In_P near the pseudomorphic In0.5Ga0.5As/InP(001) heterointerface, InP side of interface 1, depth 8.1 Å, 4 In first neighbours | DFT-HSE06 (remark: one site in one model) | total spin moment in charge state -2 0.00 Bohr magnetons | shortest bond length of the In atom, to In, charge state -2 2.641 Å | IAO atomic charge of In for the defect in charge state -2 -0.45 e
C2H6/Ta(110), clean surface, associative (non-dissociative) adsorption at 0.81 nm⁻² | r2SCAN+rVV10 | substrate deformation energy E_def,sub 0.08 eV | E_def(adsorbate) 0.03 eV | interaction energy of the deformed adsorbate and surface -0.36 eV | nonlocal dispersion component of E_ads -0.21 eV
argutite (germanium(IV) oxide), arsenic substituting for germanium, charge 0, spin 1/2, about D2h symmetry, nucleus: Ge with 6 O at 1.88 to 1.91 Å, 3.45 Å from the atom with the most spin, mean of 4 alike | PBEsol on HSE06 geometries (remark: this charge is never the stable one) | nuclear quadrupole coupling constant CQ of ⁷³Ge 15.8 MHz | atomic spin population (Voronoi partitioning) 0.007 electrons
pristine Cu(100), N atom (in NH2; bonded to 2 H, and to 2 Cu of the surface; one of 2 alike) of the adsorbed product of the step N2H4 → NH2* + NH2* (N2H4 dissociates at its N-N bond), coverage 0.99 × 10¹⁴ cm⁻² | RPBE ΔSCF on r2SCAN+rVV10 geometries (remark: the product may have lower forms) | N 1s core-level binding energy relative to EF (calibrated against one experimental peak) 397.67 eV